Computed values

Crystal & Space group & Case & Functional & Remark & Result \\
\hline
4H-SiC & P63mc & vacancy of C next to interstitial H, 4H polytype, charge 0, spin 1/2, on the quasi-cubic site of C, about Cs symmetry, nucleus: Si with 4 C at 1.88 to 1.90 Å, 3.14 Å from the atom with the most spin & r²SCAN on HSE06 geometries & - & net unpaired spin inside the atomic Voronoi polyhedron 0.005 electrons \\
cubic BAs & - & Se_{As} center, q = +1, n_def = 1 × 10²⁰ cm⁻³, no scattering by free carriers & HSE06 (partly with r²SCAN force constants) + T-matrix and Boltzmann transport & the same calculation in r2SCAN missed its lab check on dopants that give free carriers & mean phonon-defect scattering rate τ⁻¹ at a frequency of 1.5 THz 0.0062 ns⁻¹; mean phonon-defect scattering rate τ⁻¹ at a frequency of 2 THz 0.019 ns⁻¹; mean phonon-defect scattering rate τ⁻¹ at a frequency of 3 THz 0.10 ns⁻¹; mean phonon-defect scattering rate τ⁻¹ at a frequency of 4 THz 0.50 ns⁻¹; mean phonon-defect scattering rate τ⁻¹ at a frequency of 6 THz 3.2 ns⁻¹; mean phonon-defect scattering rate τ⁻¹ at a frequency of 8 THz 9.3 ns⁻¹ \\
amorphous In-Ga oxide (In:Ga = 3:1) & - & O atom (neighbours Ga at 1.88 Å (which has 4 O), In at 2.06 Å (6 O), In at 2.10 Å (5 O)), defect-free, quenched sample 4, 1 eV broadening, energy scale calibrated to ZnO's measured peak & LAK with a full core hole on r²SCAN geometries & not checked against measurements; a learned potential made the glass & O K-edge absorption intensity at the top of peak 1 of 2 (as a cross section) 1.02 Mb; maximum cross-section σ_max of O K-edge absorption peak 2 of 2 0.79 Mb \\
(0001) surface of β-Si3N4 covered by 6.0 NH2 and 6.0 NH per nm² & - & reaction N-H* + SiMe3Cl → N-SiMe3* + HCl (first ligand exchange), slab model with a 1.50 nm² lateral cell & ωB97M-V//r²SCAN+rVV10 with a CCSD(T) cluster correction & not checked against measurements & binding energy before reaction (negative if bound) -0.47 eV; net reaction energy including product desorption, from separated reactants to separated products 0.21 eV; reaction energy from separated reactants to adsorbed products, before desorption 0.09 eV; desorption energy of the gaseous product 0.12 eV \\
SiH3F/C54-TiSi2(131) (Si/Ti-terminated, axis convention a < b < c) & - & - & detailed balance with unit sticking on r²SCAN+rVV10//rev-vdW-DF2 & the same calculation in rev-vdW-DF2 missed its lab check on binding energies & log10 of the rate constant for desorption in s⁻¹ at 200 °C 2.0; log10 of the rate constant for desorption in s⁻¹ at 300 °C 4.5; log10 of the rate constant for desorption in s⁻¹ at 400 °C 6.3 \\
substitutional Al on the Ni site at the 52.2° Σ75 (3 -4 0)/(2 -11 10) asymmetric grain boundary in CsCl-type NiAl & - & 1.63 antisite defects per nm², lowest-energy structure found & r²SCAN + Landauer transport & this method missed its lab check on pure metals' clean boundaries; includes any change in the boundary's own structure; a lower structure may exist; may not be converged & increase in resistance-area product over the clean boundary -0.002 fΩ m² \\
Ca+V co-substituted AlN in the zinc blende structure (cation site fractions: Ca 33.3%, V 16.7%) & - & zero stress, one Al24Ca16V8N48 special quasirandom structure (SQS) & r²SCAN+rVV10 & not checked against measurements & energy relative to the wurtzite phase 32.7 meV per formula unit \\
CCHCHCHCC* dissociation to CHCHCHCC* + C* on β-Mo2N(001) (Mo/N termination) & - & - & RPBE//rev-vdW-DF2 & not checked against measurements & reaction energy E_rxn, non-interacting separate adsorbates -0.43 eV \\
amorphous Al2O3 with 7.2 F atoms/nm² & - & surface F atom (bonded to Al, and to Zr of the adsorbate; 0.3 Å above the adsorbate-free surface's top heavy atom) beside intact adsorbed ZrCl4, adsorption density 0.90 nm⁻² & HSE06 ΔSCF on r²SCAN+rVV10 geometries & its lab check passed, but had no case like this; one small patch, and a learned potential made the glass; the surface is metastable, as it has a lower form; a bond of the surface opens & F 1s XPS binding energy referred to the vacuum level of the surface before adsorption and calibrated to a single measured peak 691.75 eV \\
the reaction Ru(C6H6)(chd)* → Ru(C6H6)* + chd* on Ru(0001) precovered with 5.0 O per nm² & - & 1.59 nm² cell, chd: 1,3-cyclohexadiene & harmonic transition-state theory on r²SCAN+rVV10//rev-vdW-DF2 & the same calculation in rev-vdW-DF2 missed its lab check on clean surfaces' barriers; the path may rise further; any barrier to entering the layer is left out; only an estimate, as no saddle converged; may be too fast, as any rise to the separated fragments isn't counted & base-10 logarithm of the reaction probability per incident gas molecule at 300 °C, if not blocked by the layer 0.0 \\
Ta2N & P-31m & H migration by the interstitial mechanism, no tunneling, in the fastest direction, within the (001) plane, under 1 bar of H2, as if the solution stayed dilute and no compound formed & RPBE + harmonic transition-state theory on rescaled r²SCAN geometries and vibrations & not checked against measurements; reaching this path from the most stable site may cost more & log10 permeability in atoms/(m·s) at 100 °C 6.3; log10 permeability in atoms/(m·s) at 400 °C 11.9; log10 permeability in atoms/(m·s) at 800 °C 14.4 \\
B4 ZnO & - & As_{Zn} center, lowest-energy configuration for each charge state & HSE06 & not checked against measurements & relaxation volume (charge state +1, electron reservoir at the VBM) 7.6 Å^3; relaxation volume (charge state +1, electron reservoir at the CBM) 10.2 Å^3; biaxial strain coefficient of the formation energy ((001) plane, tensile strain positive) in charge state +1, Fermi energy at the valence-band maximum -3 meV/%; formation energy change per unit tensile strain under [100] uniaxial stress, q = +1, EF at the valence band maximum -1 meV/% \\
O-terminated TiN(111) with 1 ML O on the sites of the next N layer and H on 1/3 of the O atoms & - & reaction H2 → H* + H*, 0.93 nm² of surface per supercell & optB88-vdW//r²SCAN+rVV10 & not checked against measurements & ΔE_rxn (separated reactants → adsorbed products) 1.18 eV \\
capture of a free electron by vapor-phase HCNH with dissociation to NH⁻ + CH & - & parent molecule: iminomethyl radical & ωB97M-V//ωB97X-D3(BJ) & not checked against measurements & thermochemical threshold Eth(0 K) 6.67 eV \\
gas-phase EI fragmentation pathway AlBrI2 + e⁻ → AlI2 + Br⁺ + 2e⁻ & - & - & CCSD(T)//ωB97X-D3(BJ) & not checked against measurements & thermochemical threshold Eth(0 K) 15.79 eV \\
gas-phase dissociative electron attachment e⁻ + Ru(EtCp)(dmpd) → Ru(EtCp)⁻ + dmpd & - & dmpd: 2,4-dimethylpentadienyl & PBE0-D3(BJ)//ωB97X-D3(BJ) & not checked against measurements; a ground state's spin is unsure & thermochemical threshold Eth(0 K) 4.59 eV \\
amorphous-phase HfSiO4 & - & reaction Si-O + H2O → Si-OH + H-O of one molecule with one Si-O bond, scission of a representative 1.62 Å bond, with 4 O around the attacked silicon and 2 Si subtending 140° at the leaving oxygen & rev-vdW-DF2 on r²SCAN+rVV10 geometries & barely checked against measurements; a learned potential made the glass; probably about 0.2 eV too low, to judge by coupled cluster on molecules; the search is unsure in glasses with a metal; the highest of 2 saddles & ETS (vs. free gas + empty glass) 1.49 eV \\
gaseous isopropoxodimethylindium (InMe2(OiPr)) & - & C atom (bonded to H, O and 2 C), isolated-molecule calculation & PBEsol ΔSCF on r²SCAN+rVV10 geometries & its lab check passed, but lacked some of these elements & C 1s core ionization energy (vacuum-level reference, calibrated using one measured peak) 291.41 eV; shift in C 1s core ionisation energy relative to carbon attached to 4 H in CH4 gas 0.57 eV \\
Cu2ScSi2 & No. 139 & - & PBEsol + Boltzmann transport & the same calculation in r2SCAN missed its lab check & phonon-limited electrical resistivity along a at 373 K 12.0 μΩ·cm; ρph along the c axis at 373 K 13.1 μΩ·cm; direction-averaged phonon-limited resistivity at 373 K 12.3 μΩ·cm \\
6.25% Ce-substituted polar orthorhombic HfO2 (Pca21) with layer-by-layer dopant filling of adjacent cation planes normal to b & - & supercell of Hf30Ce2O64, σij = 0 for all components & LDA & - & a-axis length 5.202 Å; unit-cell edge b 5.006 Å; lattice constant c 5.024 Å \\
surface-fluorinated monoclinic HfO2(-111) (F coverage: 18.3 atoms/nm²) & - & reaction Hf* + pyridine(g) → Hf(py)* (py = pyridine) at a top Hf atom (originally bonded to already come out onto the surface, 6.3 Å from its site, and has 6 F), restructured surface, 1.31 nm² supercell & rev-vdW-DF2//r²SCAN+rVV10 & not checked against measurements; the surface has many rebuilt forms, and lower ones may exist; the surface is metastable, as it has a lower form & ΔE_uptake of the ligand -1.46 eV \\
gas-phase dissociative electron attachment e⁻ + APTES → CH3CH2OSi(OCH2CH3)CH2CH2CH2NH2⁻ + OEt & - & parent molecule: (3-aminopropyl)triethoxysilane & r²SCAN-D4//ωB97X-D3(BJ) & not checked against measurements; a structure keeps a stray imaginary mode & thermochemical threshold Eth(0 K) 3.69 eV \\
a-InZnO (In:Zn = 1:1) & - & O atom (neighbours In at 2.03 Å (which has 5 O), In at 2.07 Å (6 O), In at 2.14 Å (6 O); 3.11 Å from the defect) at an O vacancy holding one H (charge +1; as H on metal; the missing O was bonded to 3 In and 1 Zn; nearest metals In at 2.0 Å, In at 2.3 Å, In at 2.5 Å, Zn at 2.6 Å and Zn at 2.6 Å) & r²SCAN ΔSCF & not checked against measurements; a learned potential made the glass; without the cell's charged background, about 0.2 eV higher per unit of positive charge & ΔEB(O 1s) with respect to the pristine-film O average -0.30 eV \\
gas-phase dissociative electron attachment e⁻ + AsH(tBu) → AsH⁻ + tBu & - & - & r²SCAN-D4//ωB97X-D3(BJ) & not checked against measurements & thermochemical threshold Eth(0 K) 0.97 eV \\